the gas-phase dissociative ionization e⁻ + NiI2 → NiI⁺ + I + 2 e⁻ | B2GP-PLYP-D3(BJ)//ωB97X-D3(BJ) (remark: not checked against measurements; includes a large, rough spin-orbit shift; a ground state's spin is unsure; an electronic state is unsure) | thermochemical threshold energy at 0 K: 11.14 eV
gas-phase EI fragmentation TaCl4(OSiH3) + e⁻ → [SiH3O]⁺ (rearrangement ion) + TaCl4 + 2e⁻ | ωB97M-V//ωB97X-D3(BJ) (remark: not checked against measurements) | thermochemical threshold energy at 0 K: 10.76 eV